Q: What does MACE-MPA-0 (machine-learned potential) give for KBiZr2O6 (Pmm2)?
A: The atomic volume is 15 A^3/atom.